First-principles data

Formula  Space group  Case  Method  Remark  Result
wurtzite ZnO  P63mc  Se on O's site, charge +1, spin 1/2, about C1 symmetry, nucleus: O with 4 Zn at 1.92 to 2.00 Å, 3.28 Å from the atom with the most spin  r²SCAN on HSE06 geometries  rough, as it's sensitive to the k-mesh; in a test radical the isotropic part was over 25% off the all-electron value  isotropic ¹⁷O hyperfine coupling a -3.33 MHz; axial ¹⁷O hyperfine coupling b (A∥ = a + 2b) -3.88 MHz
clean (111) facet of Cu  -  reaction RuCp2 → C10H9Ru* + H* (by C-H scission; RuCp2 = bis(cyclopentadienyl)ruthenium) at a full inhibitor layer of butylphosphonic acid (bound by BuPO3H2 → PC4H10O3* + ½ H2; 5.4 per nm²), less one molecule per cell,, in-plane cell area 1.48 nm²  r²SCAN+rVV10  an unconfirmed saddle; the inhibitors move aside, over an unknown barrier; the reference layer relaxed to a lower form  reacting C-H distance at the transition state 1.69 Å; reacting H-Cu distance at the transition state 1.55 Å; reacting C-Cu distance at the transition state 2.02 Å
β-silicon nitride  -  Ti atom occupying a Si lattice site, spin state with total moment 0 μB for defect charge 0 and 1 μB for defect charge -1  DFT-r2SCAN  this method missed its lab check  transition level above valence band (0/-1) 3.20 eV; transition level below conduction band (0/-1) 1.79 eV
reduced-density amorphous InGaZnO4 (ρ = 5.24 g cm⁻³)  -  O atom (bonded to 2 Ga and 2 Zn; 3.08 Å from the defect) at interstitial H (charge -1; as H on metal; nearest metals In at 1.8 Å, In at 2.8 Å, Ga at 3.0 Å, Zn at 3.2 Å and In at 3.3 Å)  DFT-r2SCAN  not checked against measurements; a learned potential made the glass; usually not the lowest form at this charge; includes a lasting rearrangement of the glass; without the cell's charged background, about 0.2 eV higher per unit of positive charge; with the core hole its sign may differ  initial-state O 1s binding-energy shift (relative to its element's mean in the defect-free film) 0.63 eV; initial-state O 1s binding-energy shift (relative to the same atom without the defect) 0.00 eV
a-InZnO (In:Zn = 5:1)  -  In atom (bonded to 5 O; 3.15 Å from the defect) at an O vacancy holding one H (charge -1; as H on metal; the missing O was bonded to 3 In; nearest metals In at 1.9 Å, In at 2.0 Å, In at 2.4 Å, In at 2.7 Å and Zn at 4.0 Å)  DFT-r2SCAN  not checked against measurements; a learned potential made the glass; the structure isn't a minimum in HSE06; it may ionize in a larger cell; metals trap two of the electrons, and in HSE06 such forms are almost never as stable as charge +1; without the cell's charged background, about 0.2 eV higher per unit of positive charge; with the core hole its sign may differ  initial-state In 1s binding-energy shift (relative to its element's mean in the defect-free film) -0.06 eV; initial-state In 1s binding-energy shift (relative to the same atom without the defect) 0.03 eV
H-capped silicon (100)-(2×1) surface, one H on each atom of the dimers  -  reaction Si-H* + BuPO3H2 → Si-O2P(OH)Bu* + H2 (BuPO3H2 = butylphosphonic acid), in-plane cell area 1.18 nm²  r²SCAN+rVV10  this method missed its lab check on barriers  activation barrier (from the adsorbed state) 0.83 eV; transition-state energy (relative to the separated reactants) 0.16 eV
zinc-blende GaAs  F-43m  Bi on Ga's site  DFT-HSE06  spin-orbit coupling matters here, and is left out  transition level above valence band (+2/+1) 0.37 eV; transition level below conduction band (+2/+1) 0.99 eV; transition level above valence band (+1/0) 0.81 eV; transition level below conduction band (+1/0) 0.55 eV
zinc-blende aluminum arsenide  F-43m  Si interstitial defect  r²SCAN with HSE06 band edges  a lower state may be missing; a charge may not be stable  zero phonon line (hole capture at charge +1) 1.25 eV; relaxation energy (hole capture at charge +1) 0.36 eV; mean phonon energy (hole capture at charge +1) 29 meV; lower bound on the Huang Rhys factor (hole capture at charge +1) 12.4; classical barrier to nonradiative capture (hole capture at charge +1) 0.55 eV; emission width at 300 K (hole capture at charge +1) 0.34 eV
monoclinic hafnium oxide  P21/c  H-H pair (H_i–H_i), charge +1, spin 1/2, about C1 symmetry, nucleus: Hf with 7 O at 2.03 to 2.28 Å, 3.55 Å from the atom with the most spin  DD-PBE0 on HSE06 geometries  hardly checked against measurements for such a metal; this charge is never the stable one; the orbital term is left out, and may be large; the isotropic part lacks core polarization  isotropic ¹⁷⁷Hf hyperfine coupling a 12.0 MHz; axial ¹⁷⁷Hf hyperfine coupling b (A∥ = a + 2b) -0.39 MHz
4H-silicon carbide  -  Ag interstitial defect, total magnetic moment 1 μB for q = +2 and 0 μB for q = +1, metastable configuration at q = +1  HISS  such values missed their lab check  emission width at 0 K (electron capture at charge +2) 0.40 eV; emission width at 0 K (hole capture at charge +1) 0.38 eV
a-SiO2 (4.1 Si-CH3/nm²)  -  reaction MoOCl4 → MoOCl4* (with its Mo=O added across a bond of the surface's Si, which opens), in-plane cell area 1.45 nm²  ωB97M-V//r²SCAN+rVV10  not checked against measurements; may include the release of crowding strain; one patch of a glass that a learned potential made; the slab may have a lower form  reaction energy (from the separated reactants to the adsorbed products) 0.44 eV
O-vacancy defect near the interface of an amorphous HfO2 film on amorphous InGa3Zn2O8  -  2.6 Å into the amorphous InGa3Zn2O8 from interface 2, total charge +2, reaction: H in the O vacancy + H on a nearby anion → the vacancy + H2  HISS  one path at one site in one model; not checked against measurements  reverse barrier 0.25 eV
clean (110) facet of Mo  -  reaction MoCl5 → MoCl4* + Cl* at a full inhibitor layer of hexanethiol (bound by HexSH → C6H13* + S* + ½ H2; 2.6 per nm²), in-plane cell area 1.54 nm²  optB88-vdW//r²SCAN+rVV10  not checked against measurements; its electronic state is in doubt; other bonds change too; the inhibitors move aside, over an unknown barrier  reaction energy (from the separated reactants to the adsorbed products) -2.80 eV
CCHCCO adsorbed on the Ru(10-11) surface  -  -  optB88-vdW//rev-vdW-DF2  the same calculation in rev-vdW-DF2 missed its lab check  formation energy (against CH4(g), H2O(g) and H2(g)) 4.26 eV
tungsten disilicide  -  step running along the [1-11] direction on the (110) facet, C11b structure, unreconstructed, one layer high, from the vicinal (2 1 -1) surface with terraces 5.9 Å wide, second lowest-energy edge termination in PBEsol at midway chemical potentials, whose least coordinated atom is Si with 5 neighbours, with 1 more Si atom per period than the crystal and its terraces would have  RPBE on rescaled PBEsol geometries  the same calculation in r2SCAN+rVV10 missed its lab check  step formation energy per period (chemical potentials midway between the pure elements' limits) 444 meV; step formation energy per length (chemical potentials midway between the pure elements' limits) 97.4 meV/Å; step formation energy per period (W-rich, at pure W's chemical potential) 676 meV; step formation energy per period (Si-rich, at pure Si's chemical potential) 213 meV
splitting of adsorbed O2 into 2 oxygen adatoms on the (111) surface of iridium precovered with 1.2 ethylcyclopentadienyl ligands per square nanometer  -  slab cell with a surface area of 1.61 nm²  RPBE//rev-vdW-DF2  not checked against measurements  reaction energy (each species adsorbed separately) -2.00 eV
amorphous indium gallium zinc oxide with an atomic ratio of In:Ga:Zn = 1:3:2  -  Ga atom (bonded to 5 O; 3.11 Å from the defect) at an O vacancy holding one H (charge +1; as H on metal; the missing O was bonded to 3 Ga; nearest metals Ga at 1.7 Å, Ga at 1.9 Å, Ga at 2.0 Å, Zn at 3.5 Å and Zn at 3.5 Å)  DFT-r2SCAN  not checked against measurements; a learned potential made the glass; without the cell's charged background, about 0.2 eV higher per unit of positive charge; with the core hole its sign may differ  initial-state Ga 1s binding-energy shift (relative to its element's mean in the defect-free film) -0.06 eV; initial-state Ga 1s binding-energy shift (relative to the same atom without the defect) 0.09 eV
formation of HCO* and OH* from HCOOH* on rhodium (111) precovered with CO at an areal density of 9.9 × 10¹⁴ cm⁻²  -  slab cell with a surface area of 1.01 nm²  optB88-vdW//rev-vdW-DF2  the same calculation in rev-vdW-DF2 missed its lab check on clean surfaces' barriers; the barrier may be too high, as the path starts above the reactants' lowest state; the clean surface's value is doubtful  energy of the transition state less that on the clean surface, both relative to the gas 0.77 eV
product-side complex on the gas-phase silylation pathway from Rh(CH2CHCH2)3 + SiHCl3 to Rh(CH2CHCH2)2(SiCl3) + CH3CHCH2  -  spin multiplicity 1  ωB97X-D3(BJ)  -  entropy at 298 K and 1 bar relative to the separated reactants -181.3 J/(mol K); total Hirshfeld charge on the first reactant's atoms 0.22 e
zinc-blende BP  F-43m  W on B's site  DFT-HSE06  -  distance from the W atom to its nearest neighbour, P (charge 0) 2.21 Å; displacement of the W atom from the lattice site (charge 0) 0.09 Å
amorphous indium gallium zinc oxide with an atomic ratio of In:Ga:Zn = 1:2:1  -  Ga atom (bonded to 5 O; to 4 O without the defect; 3.94 Å from the defect) at an O vacancy (charge +2; the missing O was bonded to 1 In and 2 Ga; nearest metals In at 1.8 Å, Ga at 2.1 Å, Ga at 2.9 Å, Zn at 3.2 Å and Ga at 3.3 Å)  HSE06 on r²SCAN geometries  such values missed their lab check; a learned potential made the glass  quadrupole coupling C_Q of ⁷¹Ga -36.4 MHz
monoclinic zirconia  P21/c  H-H pair (H_i–H_i), charge -1, spin 1/2, about C1 symmetry, nucleus: Zr with 7 O at 2.04 to 2.31 Å, 4.01 Å from the atom with the most spin  DFT-HSE06  hardly checked against measurements for such a metal; this charge is never the stable one; much of the isotropic part may be the PAW potential's error; the isotropic part is numerically unsure by about 3 MHz; the orbital term is left out, and may be large; the isotropic part lacks core polarization  isotropic ⁹¹Zr hyperfine coupling a 5.15 MHz
a-InZnO (In:Zn = 1:3)  -  O atom (bonded to 2 In and 2 Zn; 3.81 Å from the defect) at an O vacancy (charge +2; the missing O was bonded to 2 In and 2 Zn; nearest metals Zn at 1.8 Å, Zn at 2.4 Å, In at 2.6 Å, Zn at 2.6 Å and In at 2.7 Å)  HSE06 on r²SCAN geometries  such values missed their lab check; a learned potential made the glass  quadrupole coupling C_Q of ¹⁷O 2.40 MHz
gas-phase dissociation RhCp(NCMe) → RhCp + MeCN  -  NCMe: acetonitrile  r²SCAN-D4//ωB97X-D3(BJ)  not checked against measurements  bond dissociation energy at 0 K 1.38 eV
Li–O pair (neutral atoms, isolated)  -  lowest-energy electronic solution found, vs. two non-interacting atoms  scalar-relativistic Hartree-Fock  not checked against measurements  interaction energy (0.6 Å apart) 42.02 eV; interaction energy (0.7 Å apart) 28.73 eV; interaction energy (0.8 Å apart) 19.30 eV; interaction energy (0.9 Å apart) 11.28 eV; interaction energy (1 Å apart) 5.993 eV; interaction energy (1.1 Å apart) 2.658 eV
the reaction Al(C2H5)2Cl* → Al(C2H5)2* + Cl* on Al-terminated θ-CuAl2(001)  -  -  rev-vdW-DF2  -  Al-Cl distance in the transition state (breaking bond) 2.98 Å; magnitude of the transition state's imaginary frequency (rigid slab) 65 cm-1; net Bader charge on the adsorbate in the transition state -0.93 e; zero-point correction to the forward barrier -0.02 eV
Ga–Ru pair (neutral atoms, isolated)  -  lowest-energy electronic solution found, vs. two non-interacting atoms  scalar-relativistic Hartree-Fock  not checked against measurements  interaction energy (0.3 Å apart) 8602.5 eV; interaction energy (0.35 Å apart) 5774.3 eV; interaction energy (0.4 Å apart) 3999.0 eV; interaction energy (0.45 Å apart) 2880.3 eV; interaction energy (0.5 Å apart) 2105.2 eV; interaction energy (0.6 Å apart) 1097.8 eV
single Ge_Sc defect 2.6 Å beneath the Sc-terminated ScSi(010) surface  -  axes c < a < b  rev-vdW-DF2  run without spin, though it may be magnetic  height of Ge above the clean surface's top atoms -2.88 Å; displacement of Ge from the lattice site 0.25 Å; distance from Ge to the nearest Si 2.61 Å; Bader charge of Ge -0.14 e; largest displacement of a host atom 0.17 Å
PtAl  P213  free-standing (111) slab, 0.56 nm thick,, asymmetric slab of 8 atomic layers, Pt-terminated top surface cut 0.87 Å above the next Al layer  PBEsol on rescaled r²SCAN geometries  not checked against measurements  excess energy over the bulk crystal (0 K) 0.645 eV/atom; excess energy per nominal surface area (0 K) 2.01 J/m²
decomposition of adsorbed BHOCH(CH2N(CH3)2)(CH3) to adsorbed 1-dimethylamino-2-propoxide and adsorbed BH on Ni(111)  -  dmap: 1-dimethylamino-2-propoxide  rev-vdW-DF2  -  B-O distance in the transition state (breaking bond) 2.01 Å; magnitude of the transition state's imaginary frequency (rigid slab) 325 cm-1; net Bader charge on the adsorbate in the transition state -0.31 e; zero-point correction to the forward barrier -0.02 eV
gas-phase ligand-exchange reaction MoO2Cl2 + AlI3 → MoO2ClI + AlClI2  -  -  ωB97M-V//ωB97X-D3(BJ)  not checked against measurements  reaction enthalpy at 298 K -9.8 kJ/mol; Gibbs energy of reaction at 100 °C and 1 bar -16.4 kJ/mol; Gibbs energy of reaction at 200 °C and 1 bar -18.2 kJ/mol; Gibbs energy of reaction at 300 °C and 1 bar -20.2 kJ/mol; Gibbs energy of reaction at 400 °C and 1 bar -22.1 kJ/mol
gas-phase dissociative ionization e⁻ + GeCpMe3 → GeCpMe2 + CH3⁺ + 2 e⁻  -  -  ωB97M-V//ωB97X-D3(BJ)  not checked against measurements  thermochemical threshold energy at 0 K 13.15 eV